With PBEsol, we obtain for the (010) surface plane of TaMoSi [Ima2] (12.0 Å thick) a density of states within about 0.2 eV of the Fermi energy of 0.812 states/eV per atom.

With r2SCAN, we obtain for the (001) surface of IrNi2 [I4/mmm] (20.6 Å film) a density of states within about 0.2 eV of the Fermi energy of 1.600 states/eV per atom.

Calculations on a (0001)-oriented film of Ti3Mo2 (around 9 Å thick, {111} surface in the parent cubic setting) with WC yield a density of states within about 0.2 eV of the Fermi energy of 1.285 states/eV per atom.

With PBEsol, we obtain for a (110)-oriented film of ordered Mg0.8Zn0.2Ag (approximately 9 Å thick, with Al on the outermost Mg sites) a density of states within about 0.2 eV of the Fermi energy of 0.341 states/eV per atom.

Calculations on ZrAuCu [P-6m2] with LDA yield a density of states within about 0.2 eV of the Fermi energy of 0.613 states/eV per atom and a Fermi velocity averaged over the Fermi surface of 4.549 10⁵ m/s.

With HSE06, we obtain for the (110) surface plane of MnRh5In4 [P4/mmm] (4.5 Å thick) a density of states within about 0.2 eV of the Fermi energy of 0.327 states/eV per atom, a spin polarization near EF of 4.12 % and a maximum local spin moment of 4.277 Bohr magnetons.

Calculations on the (100) surface plane of V2TiMoO8 [Cmm2] (9.7 Å thick) with r2SCAN+rVV10 yield a density of states within about 0.2 eV of the Fermi energy of 0.238 states/eV per atom, a spin polarization near EF of 98.53 % and a maximum local spin moment of 1.617 Bohr magnetons.

With PBEsol, we obtain for the (110) surface of Ti5MoZn4 [P4/mmm] (8.9 Å film) a density of states within about 0.2 eV of the Fermi energy of 1.166 states/eV per atom.

Calculations on the (100) surface of LaRuFeP2 [I-4m2] (9.8 Å film) with LDA yield a density of states within about 0.2 eV of the Fermi energy of 0.732 states/eV per atom.

Calculations on the (001) surface plane of Au5Cu6Zn [Immm] (5.9 Å thick) with PBEsol (remark: doubtful) yield a density of states within about 0.2 eV of the Fermi energy of 0.390 states/eV per atom.

Calculations on the (11-20) surface plane of Mg3Hf2 [R-3m] (9.5 Å thick) with PBEsol yield a density of states within about 0.2 eV of the Fermi energy of 0.772 states/eV per atom.

With HSE06, we obtain for SnGe2 [I41/amd] a density of states within about 0.2 eV of the Fermi energy of 0.014 states/eV per atom.